Simulation summary

Within r2SCAN+SOC, MnMoF6 (R-3, #148) is found to have a MAE per unit volume of -4.52 MJ/m³ and a MAE of -1.6 meV per magnetic atom.
Within r2SCAN+SOC, NiPtAg2 (P4mm, #99) is found to have a MAE per unit volume of 1.37 MJ/m³ and a MAE of 0.52 meV per magnetic atom.
NiPt (R-3m, #166) was studied in r2SCAN+SOC, where its MAE per unit volume equals 3.52 MJ/m³, its MAE equals 0.59 meV per magnetic atom, its magnetocrystalline anisotropy field μ₀H_A equals 18 T, its hardness parameter κ equals 4.30 and its upper limit of the energy product equals 48 kJ/m³.
BaCoPdSb2 (P4/nmm, #129) was studied in r2SCAN+SOC, where its MAE per unit volume equals 0.31 MJ/m³ and its MAE equals 0.23 meV per magnetic atom.
V5NiPt4 (P4/mmm, #123) was studied in r2SCAN+SOC, where its MAE per unit volume equals -1.13 MJ/m³ and its MAE equals -0.20 meV per magnetic atom.
ScCm(BO3)2 (R-3, #148) was studied in r2SCAN+SOC, where its MAE per unit volume equals 0.30 MJ/m³ and its MAE equals 0.21 meV per magnetic atom.
SrVRh2 (P4/mmm, #123) was studied in r2SCAN+SOC, where its MAE per unit volume equals 0.011 MJ/m³ and its MAE equals 0.0050 meV per magnetic atom.
FePd4Pt3 (Pmmn, #59) was studied in r2SCAN+SOC, where its MAE per unit volume equals 1.44 MJ/m³, its MAE equals 1.1 meV per magnetic atom, its magnetocrystalline anisotropy field μ₀H_A equals 6.7 T, its hardness parameter κ equals 2.49 and its upper limit of the energy product equals 58 kJ/m³.